Simulation summary

Formula & Space group & System & Functional & Result \\
\hline
AlVTe4 & I-4 & - & PET-OMat-S (machine-learned potential) & B_0 14 GPa \\
ZnGeSe2 & P4mm & - & DFT (PBE) & N(E) within ~0.2 eV of E_F 0.224 states/eV per atom; avg. Fermi velocity v_F 5.576 10⁵ m/s \\
TiMoSe2 & P-3m1, no. 164 & - & DFT (PBE) & ΔH_f -0.5 eV per atom \\
Co2CS & Pmn21, no. 31 & - & RPBE & N(E) within ~0.2 eV of E_F 0.759 states/eV per atom \\
Sc2RuBiO6 & R3, no. 146 & - & DFT (PBE) & ΔH_f -2.1 eV per atom \\
monoclinic elemental selenium & P21/c, no. 14 & -1% biaxial strain in the (001) plane & r2SCAN+D3(BJ) & distance from Se to its farthest first-shell neighbor 2.359 Å \\
LuGaAl2O6 & R3, no. 146 & +1.2% biaxial strain in the (10-10) plane & DFT (PBE) & effective mass of electrons 0.36 mₑ \\
Mn2PAs & Pmc21 & - & DFT (PBE) & cell volume per atom 13 Å^3/atom \\